Simulation summary

r²SCAN predicts that MgZn2-type BaMg2 has a London penetration depth without defects in r2SCAN, with any correction for spin-orbit coupling of 78 nm, a coherence length without defects in r2SCAN, with any correction for spin-orbit coupling of 1865 nm, a product of λ and the phonons' mean square energy in r2SCAN, with any correction for spin-orbit coupling of 73 meV² and a logarithmic mean energy of the phonons that couple of 9.9 meV.
r²SCAN predicts that Sc2N (space group R-3m, rhombohedral) has a London penetration depth without defects in r2SCAN, with any correction for spin-orbit coupling of 66 nm, a coherence length without defects in r2SCAN, with any correction for spin-orbit coupling of 761 nm, a product of λ and the phonons' mean square energy in r2SCAN, with any correction for spin-orbit coupling of 547 meV² and a logarithmic mean energy of the phonons that couple in r2SCAN, with any correction for spin-orbit coupling of 32.1 meV.
r²SCAN predicts that Ba4O3 (space group R-3m, rhombohedral) has a London penetration depth without defects in r2SCAN, with any correction for spin-orbit coupling of 97 nm, a coherence length without defects in r2SCAN, with any correction for spin-orbit coupling of 3382 nm, a product of λ and the phonons' mean square energy of 129 meV² and a logarithmic mean energy of the phonons that couple in r2SCAN, with any correction for spin-orbit coupling of 11.2 meV.
r²SCAN predicts that CuAl5 (space group P4/mmm, tetragonal) has a London penetration depth without defects in r2SCAN, with any correction for spin-orbit coupling of 24 nm, a coherence length without defects in r2SCAN, with any correction for spin-orbit coupling of 3824 nm, a product of λ and the phonons' mean square energy in r2SCAN, with any correction for spin-orbit coupling of 313 meV² and a logarithmic mean energy of the phonons that couple in r2SCAN, with any correction for spin-orbit coupling of 22.9 meV.
r²SCAN predicts that MgAl (space group P4/mmm, tetragonal) has a London penetration depth without defects in r2SCAN, with any correction for spin-orbit coupling of 25 nm, a coherence length without defects in r2SCAN, with any correction for spin-orbit coupling of 2316 nm, a product of λ and the phonons' mean square energy in r2SCAN, with any correction for spin-orbit coupling of 257 meV² and a logarithmic mean energy of the phonons that couple in r2SCAN, with any correction for spin-orbit coupling of 22.0 meV.
r²SCAN gives trigonal BaSi2 (space group P-3m1) a London penetration depth without defects in r2SCAN, with any correction for spin-orbit coupling of 66 nm, a coherence length without defects in r2SCAN, with any correction for spin-orbit coupling of 6229 nm, a product of λ and the phonons' mean square energy in r2SCAN, with any correction for spin-orbit coupling of 253 meV², a logarithmic mean energy of the phonons that couple in r2SCAN, with any correction for spin-orbit coupling of 21.3 meV and a thermodynamic critical field at 0 K of 1 mT.
r²SCAN gives Li5Ba3Cd2 (space group P4/mbm, tetragonal) a London penetration depth without defects in r2SCAN, with any correction for spin-orbit coupling of 92 nm, a coherence length without defects in r2SCAN, with any correction for spin-orbit coupling of 384 nm, a product of λ and the phonons' mean square energy in r2SCAN, with any correction for spin-orbit coupling of 114 meV² and a logarithmic mean energy of the phonons that couple of 8.0 meV.
r²SCAN gives Li5Ag (space group C2/m, monoclinic) a London penetration depth without defects in r2SCAN, with any correction for spin-orbit coupling of 40 nm, a coherence length without defects in r2SCAN, with any correction for spin-orbit coupling of 1577 nm, a product of λ and the phonons' mean square energy of 246.7 meV² and a logarithmic mean energy of the phonons that couple in r2SCAN, with any correction for spin-orbit coupling of 15.0 meV.
r²SCAN gives Sc5Ti3N8 (space group R-3m) a London penetration depth without defects in r2SCAN, with any correction for spin-orbit coupling of 44 nm, a coherence length without defects in r2SCAN, with any correction for spin-orbit coupling of 1166 nm, a product of λ and the phonons' mean square energy in r2SCAN, with any correction for spin-orbit coupling of 933 meV² and a logarithmic mean energy of the phonons that couple in r2SCAN, with any correction for spin-orbit coupling of 42.3 meV.
r²SCAN predicts that Cr3Si-type Mo3Si has a London penetration depth without defects in r2SCAN, with any correction for spin-orbit coupling of 40 nm, a coherence length without defects in r2SCAN, with any correction for spin-orbit coupling of 821 nm, a product of λ and the phonons' mean square energy in r2SCAN, with any correction for spin-orbit coupling of 307 meV² and a logarithmic mean energy of the phonons that couple in r2SCAN, with any correction for spin-orbit coupling of 25.1 meV.
r²SCAN gives Y2In3 (space group Fdd2, orthorhombic) a London penetration depth without defects in r2SCAN, with any correction for spin-orbit coupling of 81 nm, a coherence length without defects in r2SCAN, with any correction for spin-orbit coupling of 886 nm, a product of λ and the phonons' mean square energy of 65.7 meV² and a logarithmic mean energy of the phonons that couple in r2SCAN, with any correction for spin-orbit coupling of 10.2 meV.
r²SCAN predicts that Zr3AlN (space group Cmcm) has a London penetration depth without defects in r2SCAN, with any correction for spin-orbit coupling of 62 nm, a coherence length without defects in r2SCAN, with any correction for spin-orbit coupling of 1844 nm, a product of λ and the phonons' mean square energy in r2SCAN, with any correction for spin-orbit coupling of 299 meV² and a logarithmic mean energy of the phonons that couple in r2SCAN, with any correction for spin-orbit coupling of 22.7 meV.